{"compound": "a-InGaZnO₄ cooled at a rate of 270 × 10¹² K/s", "system": "O atom (neighbours In at 2.06 Å (which has 5 O), In at 2.06 Å (5 O), In at 2.10 Å (5 O); 3.3 Å from the defect) at an O vacancy (charge 0; the missing O was bonded to 2 In and 1 Ga; nearest metals Ga at 1.6 Å, In at 1.7 Å, In at 2.5 Å, In at 3.5 Å and In at 3.5 Å)", "method": "HSE06 on r2SCAN geometries", "remark": "such values missed their lab check; a learned potential made the glass", "quadrupole coupling C_Q of ¹⁷O [MHz]": 4.15, "field-gradient asymmetry η": 0.48}
{"compound": "amorphous In-Ga-Zn-O (In:Ga:Zn = 1:1:4)", "system": "O atom (bonded to 1 In, 1 Ga and 2 Zn; 2.94 Å from the defect) at interstitial H (charge -1; as H on metal; nearest metals In at 1.8 Å, Ga at 2.4 Å, Zn at 2.6 Å, Zn at 2.7 Å and Ga at 3.3 Å)", "method": "LAK on r2SCAN geometries", "remark": "such values missed their lab check; a learned potential made the glass; usually not the lowest form at this charge; the sign means little, as η is near 1", "quadrupole coupling C_Q of ¹⁷O [MHz]": -2.71}
{"compound": "a-GaZnO (Ga:Zn = 1:1)", "system": "O atom (bonded to 2 Ga and 1 Zn; 3.11 Å from the defect) at interstitial H (charge +1; as a hydroxyl; nearest metals Ga at 2.3 Å, Zn at 2.3 Å, Ga at 2.4 Å, Ga at 2.6 Å and Zn at 2.8 Å)", "method": "r2SCAN", "remark": "such values missed their lab check; a learned potential made the glass", "quadrupole coupling C_Q of ¹⁷O [MHz]": 4.45, "field-gradient asymmetry η": 0.27}
{"compound": "amorphous In-Ga oxide (In:Ga = 1:1)", "system": "O atom (bonded to 2 In and 1 Ga at 1.86 to 2.22 Å), defect-free, quenched sample 4", "method": "HSE06 on r2SCAN geometries", "remark": "such values missed their lab check; a learned potential made the glass", "quadrupole coupling C_Q of ¹⁷O [MHz]": 3.02}
{"compound": "amorphous In-Ga-Zn oxide (In:Ga:Zn = 1:3:2)", "system": "O atom (neighbours Ga at 1.82 Å (which has 4 O), Zn at 1.94 Å (4 O), Zn at 1.98 Å (4 O); 2.89 Å from the defect) at an O vacancy (charge +2; the missing O was bonded to 3 Ga; nearest metals Ga at 2.3 Å, Ga at 2.6 Å, Ga at 2.8 Å, Ga at 2.8 Å and Zn at 2.9 Å)", "method": "r2SCAN", "remark": "such values missed their lab check; a learned potential made the glass", "quadrupole coupling C_Q of ¹⁷O [MHz]": 4.79, "field-gradient asymmetry η": 0.60}
{"compound": "amorphous In-Ga-Zn-O (In:Ga:Zn = 1:2:1)", "system": "O atom (bonded to 2 In and 1 Ga at 1.80 to 2.26 Å), defect-free, quenched sample 4", "method": "LAK on r2SCAN geometries", "remark": "such values missed their lab check; a learned potential made the glass", "quadrupole coupling C_Q of ¹⁷O [MHz]": 4.33}
{"compound": "amorphous In-Ga-Zn-O (In:Ga:Zn = 2:1:1)", "system": "O atom (bonded to 2 In and 1 Ga; 2.76 Å from the defect) at an O vacancy holding one H (charge -1; as H on metal; the missing O was bonded to 3 In and 1 Ga; nearest metals In at 1.8 Å, In at 2.4 Å, Ga at 2.6 Å, In at 3.5 Å and In at 3.6 Å)", "method": "HSE06 on r2SCAN geometries", "remark": "such values missed their lab check; a learned potential made the glass; it may ionize in a larger cell; metals trap two of the electrons, and in HSE06 such forms are almost never as stable as charge +1; includes a lasting rearrangement of the glass", "quadrupole coupling C_Q of ¹⁷O [MHz]": 4.73}